| compound | case | method | E_HOMO vs. vacuum level on the side with the atom [eV] | lowest unoccupied eigenvalue aligned to the electrostatic vacuum potential on the atom's side [eV] |
|---|---|---|---|---|
| single Hf atom on free-standing monolayer 1H-WSe₂ with a V_WSe6 vacancy complex (one W and its six Se neighbours missing) | initial adsorption site, periodic layer of 74 atoms per supercell | r2SCAN+rVV10 | -5.32 | -5.12 |
| one Pb atom adsorbed on free-standing monolayer h-BN perforated by a six-atom (one-ring) hole | initial adsorption site, periodic layer of 66 atoms per supercell | r2SCAN+rVV10 | -5.02 | -3.33 |